Computed values

compound, symmetry, theory, result
La5Sb2, No. 15, r2SCAN+rVV10, mean Bader basin volume (La) 32.3 Å³; mean Bader basin volume (Sb) 39.9 Å³
Ce3Am2O10, No. 12, r2SCAN meta-GGA, mean Bader basin volume (Ce) 14.9 Å³; mean Bader basin volume (Am) 15.1 Å³; mean Bader basin volume (O) 12.4 Å³
K2In2As3, No. 14, r2SCAN+rVV10, mean Bader basin volume (K) 22.8 Å³; mean Bader basin volume (In) 22.8 Å³; mean Bader basin volume (As) 37.0 Å³
SnS, Amm2, r2SCAN+rVV10, mean Bader basin volume (Sn) 23.1 Å³; mean Bader basin volume (S) 28.2 Å³
Ba2Zn7F18, No. 2, r2SCAN meta-GGA, mean Bader basin volume (Ba) 23.3 Å³; mean Bader basin volume (Zn) 8.5 Å³; mean Bader basin volume (F) 13.0 Å³
HgSiPH, No. 156, r2SCAN+rVV10, mean Bader basin volume (Hg) 34.1 Å³; mean Bader basin volume (Si) 8.2 Å³; mean Bader basin volume (P) 28.7 Å³; mean Bader basin volume (H) 11.9 Å³
Nb12Zn3Al, No. 47, r2SCAN meta-GGA, mean Bader basin volume (Nb) 17.6 Å³; mean Bader basin volume (Zn) 16.2 Å³; mean Bader basin volume (Al) 15.0 Å³
ZrFe3Si2, No. 12, r2SCAN meta-GGA, mean Bader basin volume (Zr) 13.9 Å³; mean Bader basin volume (Fe) 12.5 Å³; mean Bader basin volume (Si) 15.5 Å³
Ba3SnN, P63/mmc, r2SCAN+rVV10, mean Bader basin volume (Ba) 30.1 Å³; mean Bader basin volume (Sn) 60.4 Å³; mean Bader basin volume (N) 17.5 Å³
CaPu(PO4)2, No. 12, r2SCAN+U, mean Bader basin volume (Ca) 12.4 Å³; mean Bader basin volume (Pu) 16.4 Å³; mean Bader basin volume (P) 2.8 Å³; mean Bader basin volume (O) 15.8 Å³
Ni(O2)2F2, Pca21, r2SCAN+rVV10, mean Bader basin volume (Ni) 8.2 Å³; mean Bader basin volume (O) 13.2 Å³; mean Bader basin volume (F) 14.2 Å³
NiAu14In, Amm2, r2SCAN meta-GGA, mean Bader basin volume (Ni) 12.5 Å³; mean Bader basin volume (Au) 17.8 Å³; mean Bader basin volume (In) 14.9 Å³
CaPdGe2, Immm, r2SCAN meta-GGA, mean Bader basin volume (Ca) 13.8 Å³; mean Bader basin volume (Pd) 21.7 Å³; mean Bader basin volume (Ge) 21.9 Å³
Fr2TcBr6, No. 225, r2SCAN+rVV10, mean Bader basin volume (Fr) 40.1 Å³; mean Bader basin volume (Tc) 13.8 Å³; mean Bader basin volume (Br) 35.9 Å³
fcc neptunium dihydride, -, r2SCAN meta-GGA, mean Bader basin volume (Np) 22.7 Å³; mean Bader basin volume (H) 7.7 Å³
Tb11Ni4In9, Cmmm, r2SCAN meta-GGA, mean Bader basin volume (Tb) 19.2 Å³; mean Bader basin volume (Ni) 20.7 Å³; mean Bader basin volume (In) 30.4 Å³
Ba7AgBi2O2, No. 139, r2SCAN+rVV10, mean Bader basin volume (Ba) 30.1 Å³; mean Bader basin volume (Ag) 50.8 Å³; mean Bader basin volume (Bi) 61.3 Å³; mean Bader basin volume (O) 16.7 Å³
C12H6O2S2, No. 14, r2SCAN+rVV10, mean Bader basin volume (C) 10.7 Å³; mean Bader basin volume (H) 6.3 Å³; mean Bader basin volume (O) 14.9 Å³; mean Bader basin volume (S) 22.1 Å³
Ba3Mn2V4O14F2, No. 12, r2SCAN+U, mean Bader basin volume (Ba) 22.9 Å³; mean Bader basin volume (Mn) 10.9 Å³; mean Bader basin volume (V) 7.4 Å³; mean Bader basin volume (O) 15.5 Å³; mean Bader basin volume (F) 13.6 Å³
SrCuSi, No. 194, r2SCAN meta-GGA, mean Bader basin volume (Sr) 19.7 Å³; mean Bader basin volume (Cu) 20.8 Å³; mean Bader basin volume (Si) 27.4 Å³
Ni7UO2(BO4)2(BO3)2, Pnnm, r2SCAN+U, mean Bader basin volume (Ni) 8.8 Å³; mean Bader basin volume (U) 14.5 Å³; mean Bader basin volume (B) 1.4 Å³; mean Bader basin volume (O) 11.6 Å³
SrPdAl4, No. 63, r2SCAN meta-GGA, mean Bader basin volume (Sr) 18.0 Å³; mean Bader basin volume (Pd) 32.8 Å³; mean Bader basin volume (Al) 17.0 Å³
Mg5RhPd4, No. 123, r2SCAN meta-GGA, mean Bader basin volume (Mg) 5.4 Å³; mean Bader basin volume (Rh) 25.6 Å³; mean Bader basin volume (Pd) 25.5 Å³
NaTlRuF6, No. 149, r2SCAN meta-GGA, mean Bader basin volume (Na) 8.4 Å³; mean Bader basin volume (Tl) 32.2 Å³; mean Bader basin volume (Ru) 10.6 Å³; mean Bader basin volume (F) 16.8 Å³
Ni5GeAs2, Immm, r2SCAN meta-GGA, mean Bader basin volume (Ni) 10.9 Å³; mean Bader basin volume (Ge) 14.7 Å³; mean Bader basin volume (As) 15.8 Å³
Cs2Au2SeS, Amm2, r2SCAN+rVV10, mean Bader basin volume (Cs) 36.4 Å³; mean Bader basin volume (Au) 32.1 Å³; mean Bader basin volume (Se) 33.8 Å³; mean Bader basin volume (S) 30.6 Å³
CsCl-type AuZn, -, r2SCAN meta-GGA, mean Bader basin volume (Au) 19.9 Å³; mean Bader basin volume (Zn) 11.3 Å³
LaBeThN3, No. 11, r2SCAN meta-GGA, mean Bader basin volume (La) 19.5 Å³; mean Bader basin volume (Be) 1.7 Å³; mean Bader basin volume (Th) 20.0 Å³; mean Bader basin volume (N) 16.7 Å³
PbMg(SO4)2, No. 12, r2SCAN meta-GGA, mean Bader basin volume (Pb) 21.8 Å³; mean Bader basin volume (Mg) 4.6 Å³; mean Bader basin volume (S) 3.5 Å³; mean Bader basin volume (O) 15.5 Å³
C22H40N6NiO2, No. 2, r2SCAN+rVV10, mean Bader basin volume (N) 12.3 Å³; mean Bader basin volume (H) 6.2 Å³; mean Bader basin volume (Ni) 8.8 Å³; mean Bader basin volume (C) 7.5 Å³; mean Bader basin volume (O) 18.5 Å³
CoPdSn4, No. 123, r2SCAN meta-GGA, mean Bader basin volume (Co) 15.1 Å³; mean Bader basin volume (Pd) 20.7 Å³; mean Bader basin volume (Sn) 22.4 Å³
Al2SbO6, No. 136, r2SCAN meta-GGA, mean Bader basin volume (Al) 3.2 Å³; mean Bader basin volume (Sb) 8.7 Å³; mean Bader basin volume (O) 12.3 Å³